First-principles data

[GGA-PBEsol] rock salt PbS, nickel dopant on a lead site (Ni_Pb), 1 in 16: net spin moment of the cell = 2 μB, largest spin moment on one atom = 0.977 μB
[r²SCAN] Zn3MgS4 (space group I-42m), gold dopant on a magnesium site (Au_Mg), 1 in 4 (remark: doubtful): net spin moment of the cell = 0.329 μB, largest spin moment on one atom = 0.089 μB
[GGA-PBEsol] Sr3Bi2S4Te2 (space group R-3m), K substituting for Sr (site 2 of 2), 1 in 9 (remark: doubtful: the moment doesn't fit the electron count, so bands are partly filled on this k-mesh): net spin moment of the cell = 0.503 μB, largest spin moment on one atom = 0.148 μB
[GGA-PBEsol] TiSc2SrO6 (space group Pmn2_1), sodium dopant on a strontium site (Na_Sr), 1 in 4: net spin moment of the cell = 1 μB, largest spin moment on one atom = 0.324 μB
[HSEsol] MnPdNi4 (space group F-43m), neutral Ni-on-Pd antisite, 24-atom cell: net spin moment of the cell = 29.51 μB, largest spin moment on one atom = 4.204 μB
[MS1] HfLa2O5 (space group Cmcm), neutral hydrogen at an interstitial site (H_i), 48-atom cell: net spin moment of the cell = 0.999 μB, largest spin moment on one atom = 0.073 μB
[TASK] Y2Zr2O7 (space group C2/m), F substituting for O (4-fold site), 1 in 21: net spin moment of the cell = 0.997 μB, largest spin moment on one atom = 0.378 μB
[DFT-LDA] zinc blende GaP, sodium dopant on a gallium site (Na_Ga), 6.25% Na (remark: doubtful: the moment doesn't fit the electron count, so bands are partly filled on this k-mesh): net spin moment of the cell = 0.852 μB, largest spin moment on one atom = 0.055 μB